First-principles data

crystal; space group; functional; D(E) averaged from about 0.4 eV below to about 0.4 eV above E_F [states/eV per atom]; formation energy referenced to the Cmmm phases of V₅Ru₃ and Nb₅Ru₃ [meV atom⁻¹]
Nb₄VRu₃; #65; DFT (PBEsol); 0.857; 13.41